| compound | symmetry | system | theory | remark | result |
|---|---|---|---|---|---|
| 4H-carborundum | - | Be_Si–Mg_Si pair, at two h-type Si lattice sites, spin moment 1 μB in the -1 charge state and 0 μB in the -2 charge state, the -2 state being metastable rather than the lowest-energy form | r²SCAN | the spin is unsure; this method missed its lab check | E(1-/2-) - E_VBM 0.85 eV; E_CBM - E(1-/2-) 1.76 eV |
| β-Ga2O3 | C2/m | Be on Ga's site next to Si on Ga's site, in its lowest form at each charge | DD-r2SCAN | its two charges lie on unlike sites or axes; not checked against measurements | E(1+/0) - E_VBM 1.62 eV; shift per unit pressure of the (+1/0) defect level measured from the valence band edge, ET − EV -11 meV/GPa; ∂(E_CBM − ε(+1/0))/∂P 56 meV/GPa |
| cubic boron monophosphide | - | Mn_B defect | DD-RSH-CAM | less sure for a partly filled d or f shell; this method missed its lab check | E(1+/0) - E_VBM 0.25 eV; E_CBM - E(1+/0) 1.70 eV; E(0/1-) - E_VBM 1.53 eV; E_CBM - E(0/1-) 0.43 eV |
| gallium mononitride (GaN) | - | P_N–F_i pair, total spin moment of 0 μB in the +1 charge state and 1 μB in the 0 charge state | HISS | one charge is never the lowest (negative U); this method missed its lab check | E(1+/0) - E_VBM 2.23 eV; E_CBM - E(1+/0) 1.83 eV |